MoSiZr (space group No. 62), biaxially strained by -1% in the (100) plane by r2SCAN -> longest distance from Zr to its first shell of neighbours 3.064 Å, strain normal to the (100) plane 0.823 %